## InAuO (P4/mmm)
DFT-PBEsol results
density of states within about 0.2 eV of the Fermi energy: 0.345 states/eV per atom
average electron speed at the Fermi level: 6.177 10⁵ m/s